crystal  space group  system  theory  remark  result
elemental ruthenium  P6₃/mmc, hexagonal  cleavage along a (0001) plane doped with Mg at Ru sites, Mg coverage 3.95 atoms nm⁻² or 1 per 4 primitive 1×1 cells, no net cell charge, cleavage through a 2.13 Å interlayer gap  PBEsol on rescaled r2SCAN geometries  not checked against measurements  relaxed W_sep (total for the two surfaces) 5.07 J m-2
gas-phase reaction AlHCl2 → AlCl + HCl  -  -  r2SCAN+rVV10//PBE0-D3(BJ)  the same calculation in ωB97M-V missed its lab check on main-group barriers  activation enthalpy ΔH‡ at 298 K, one step 272.8 kJ mol⁻¹
initially clean Ge(100)-p(2×2) with buckled dimers after adsorption of 1.6 O atoms per nm²  -  reaction O(g) → O(surface), simulation cell with a 1.28 nm² cross-section parallel to the surface  HSE06//r2SCAN+rVV10  r2SCAN+rVV10 missed its lab check on metals; a rebuilt layer, which a real surface needn't reach  mean differential reaction energy over the range from zero to this coverage -5.07 eV
H-transfer step from adsorbed CH₃CH(CH₃)OH to the Cu(111) surface, CH₃CH(CH₃)OH* → CH₃CH(CH₂)OH* + H*  -  -  RPBE//rev-vdW-DF2  -  apparent activation energy relative to the gas-phase reactant 1.94 eV
amorphous InGaZnO₄  -  O atom (bonded to 1 In, 1 Ga and 1 Zn at 1.84 to 2.15 Å), defect-free, melt-quenched sample 1  LAK on r2SCAN geometries  such values missed their lab check; a learned potential made the glass  ¹⁷O QCC (C_Q) 4.47 MHz
amorphous In₂O₃  -  O atom (bonded to 4 In; 3.96 Å from the defect) at an O vacancy (charge 0; the missing O was bonded to 4 In; nearest metals In at 2.0 Å, In at 2.0 Å, In at 2.4 Å, In at 2.7 Å and In at 4.0 Å)  r2SCAN meta-GGA  not checked against measurements; a learned potential made the glass; it may ionize in a larger cell; with the core hole its sign may differ  O 1s XPS binding energy shift (initial-state approximation) referenced to the mean of all O sites in the defect-free film 0.39 eV; O 1s BE shift (initial state only, same atom, defective minus pristine) -0.17 eV
polar orthorhombic (Pca21) ZrO2 with Gd on 12.5% of the cation sites and Nb on 12.5% of the cation sites  -  stress-free, one quasi-random Zr24Gd4Nb4O64 cell  r2SCAN+rVV10  -  mass density 6.351 g/cm3; effective polar-mode frequency 281 1/cm
SiO₂ (amorphous, densified)  -  reaction Si-O + HF → Si-F + H-O of one molecule with one Si-O bond, attack on the Si of an SiO4 unit at one 1.65 Å bond chosen for a low saddle point, leaving O shared by 2 Si with a bridging angle of 124°  r2SCAN+rVV10  this method missed its lab check on reaction energies; the glass is a bond-switching model  energy of the product minus that of the free molecule plus the empty glass -1.09 eV
beta-trisilicon tetranitride  P6₃/m, hexagonal  Ti-H pair (Ti_Si–Hᵢ), in the q = +1 charge state  r2SCAN meta-GGA  -  Bader charge of one Si atom 4.0 Å from the defect center 3.09 e
Hf substituting for one Ir atom at a depth of 2.2 Å in Ir(111)  -  -  r2SCAN+rVV10 on rescaled rev-vdW-DF2 geometries  the same calculation in rev-vdW-DF2 missed its lab check on pure metals  E_f(Hf_Ir) with respect to solid Hf and Ir -3.44 eV; energy of segregation from the corresponding site 4.4 Å deep to this site (negative if favorable) -0.75 eV
AlMeCl2 adsorbed on fluorinated α-Al2O3(0001), with 15.3 bridging F per nm²  -  coverage 0.73 × 10¹⁴ cm⁻², molecular state  r2SCAN+rVV10  not checked against measurements; counts from the monomer, though the vapour can be largely dimers  binding energy to the surface (negative if bound) -0.42 eV
N(CH₃)₂ adsorbate layer on the mixed Mo–Si termination of tetragonal MoSi₂(110)  -  1.25 nm² of surface per periodic cell  optB88-vdW//rev-vdW-DF2  not checked against measurements  average formation energy per adsorbate at a coverage of 0.8 nm⁻², relative to gas-phase CH₄, NH₃ and H₂ 1.00 eV; average formation energy per adsorbate at a coverage of 1.6 nm⁻², relative to gas-phase CH₄, NH₃ and H₂ 1.06 eV; average formation energy per adsorbate at a coverage of 2.4 nm⁻², relative to gas-phase CH₄, NH₃ and H₂ 1.03 eV; average formation energy per adsorbate at a coverage of 3.2 nm⁻², relative to gas-phase CH₄, NH₃ and H₂ 1.04 eV; average formation energy per adsorbate at a coverage of 4.0 nm⁻², relative to gas-phase CH₄, NH₃ and H₂ 1.15 eV; average formation energy per adsorbate at a coverage of 4.8 nm⁻², relative to gas-phase CH₄, NH₃ and H₂ 1.27 eV
CaO in the rock-salt structure  -  stress-free, space group Fm-3m, pseudocubic axes a ≤ b ≤ c  DFT (PBEsol)  -  lattice parameter a 4.764 angstrom; lattice parameter b 4.764 angstrom; unit-cell edge length c 4.764 angstrom; V per formula unit 27.03 Å^3
free-standing puckered SnSe ML with S at one Se site  -  -  rev-vdW-DF2  a lower bound, as the guest's own compounds aren't counted; not checked against measurements  defect formation energy in the neutral charge state, Sn-rich limit, α-S reference -0.81 eV; defect formation energy in the neutral charge state, Se-rich limit, α-S reference -0.13 eV
HfCl₄ on anatase TiO₂(101) fluorinated to 5.2 nm⁻² terminal F plus 5.2 nm⁻² bridging F  -  coverage 0.86 × 10¹⁴ cm⁻², molecular state  ωB97M-V//r2SCAN+rVV10  not checked against measurements  binding energy to the surface (negative if bound) -0.57 eV
free-standing (110) slab of tetragonal (P42/nmc) ZrO₂ with 6 cation layers  -  indices based on a 3.6 × 3.6 × 5.2 Å unit cell, F substituted for 1 O per 26 Å² on each face, 2 F per O removed  HSE06 on r2SCAN+rVV10 geometries  not checked against measurements; it may have no barrier to the lower form; only metastable  surface energy (mean of both faces, relative to the crystal and free HF and H2O at 0 K) 0.3 J m-2; formation energy relative to bulk monoclinic P21/c and gas-phase HF and H₂O at 0 K 169.3 meV per cation; ΔE_rxn per O exchanged for 2 F (clean-slab reference, HF consumed, H₂O formed, negative if favored) -2.503 eV; unsigned vacuum potential jump ΔV_vac between opposite faces 0.06 eV; ionisation energy change ΔIE from the bare film (bulk band-edge reference, two-face average) 0.45 eV
gas-phase reaction Al(CH3CH(CH2)CH3)2I → Al(CH3CH(CH2)CH3)(CH3CHCH2)I + CH3  -  -  RPBE//PBE0-D3(BJ)  not checked against measurements  ΔH_298K of reaction 270.9 kJ mol⁻¹
gas-phase reaction PCl2(hmds) → PCl2 + hmds  -  hmds: bis(trimethylsilyl)amido  CCSD(T)//PBE0-D3(BJ)  not checked against measurements  enthalpy of bond dissociation at 298 K 360.3 kJ mol⁻¹
unsupported 8-cation-layer (111) slab cleaved from ferroelectric o-Hf₀.₅Zr₀.₅O₂ (Pca21)  -  P ∥ c, alt. Hf/Zr planes, O swapped for 2 F on both sides, 4× per side per 45 Å²  one-shot HSE06 on r2SCAN+rVV10 orbitals and geometries  not checked against measurements; the k-mesh can miss a band edge  IE (positive polar face) 8.07 eV; IE of the P⁻ face 10.89 eV; electron affinity (EA) on the face with positive polarisation charge 3.88 eV; electron affinity E_vac − E_C on the side with negative bound polarization charge 6.69 eV; calculated energy band gap (counting any surface states) 4.2 eV
gas-phase electron-impact dissociative ionization GaHFCl + e⁻ → H⁺ + GaFCl + 2e⁻  -  -  B2GP-PLYP-D3(BJ)//ωB97X-D3(BJ)  not checked against measurements  thermodynamic energy threshold E_thr at 0 K 16.84 eV
pristine cobalt (0001) substrate  -  C atom (in C6H5S; bonded to 2 C and S, and to Co of the surface) of reacted PhSH (split into C6H5S (on Co) and H (on Co)), adsorption density 1.19 nm⁻²  r2SCAN ΔSCF on r2SCAN+rVV10 geometries  not checked against measurements; other products may be lower  core-level C 1s binding-energy shift (relative to C bonded to 2 C and S in gaseous PhSH, after adding the adsorbate-free surface's work function) -1.49 eV; initial-state part of the C 1s shift (relative to C bonded to 2 C and S in gaseous PhSH, after adding the adsorbate-free surface's work function) 1.49 eV; final-state (screening) part of the C 1s shift (relative to C bonded to 2 C and S in gaseous PhSH, after adding the adsorbate-free surface's work function) -2.98 eV
MgCl₂ (101̄4) surface  -  reaction Mg* + NMe3(g) → Mg(NMe3)* at a top Mg atom (originally bonded to 5 Cl), simulation cell with a 1.56 nm² cross-section parallel to the surface  rev-vdW-DF2//r2SCAN+rVV10  not checked against measurements  reaction energy ΔE for taking up the ligand -1.03 eV
polar orthorhombic (Pca21) HfO2  -  (101) film at +2% biaxial strain, uniform polarization reversal through the tetragonal structure  HSE06 on r2SCAN+rVV10 geometries  not checked against measurements  ΔE_sw (switching barrier) 64.3 meV per formula unit
clean GaAs(001)-(2×4)β2  -  neutral Zn atom on Ga's site, cell cross-section 2.55 nm² parallel to the surface  r2SCAN+rVV10  this method missed its lab check; a carrier lies partly on the slab's underside; may include the trapping of the dopant's carrier  segregation energy from the sixth atomic layer to the second atomic layer (a fourfold site) (negative if favourable) 0.16 eV; segregation energy from the sixth atomic layer to the second atomic layer (a threefold site) (negative if favourable) -0.23 eV; E(layer 4) − E(layer 6) -0.16 eV